Calculated properties

PBEsol ΔSCF on r2SCAN+rVV10 geometries gives a surface Hf atom (bonded to 6 O, and to O of the adsorbate; 1.1 Å below the adsorbate-free surface's top heavy atom) beside reacted HCOOH (split into CHO2 (on Hf) and H (on O)) on bare m-HfO2(001) surface (θ = 0.95 nm⁻²) (remark: its lab check passed, but had no case like this; the surface is metastable, as it has a lower form; its calibration, in a metal, may not carry over; other products may be lower; less sure for a transition metal in a compound) a core-level Hf 4f7/2 binding energy (from the vacuum level of the adsorbate-free surface, calibrated to one measured line) of 22.07 eV.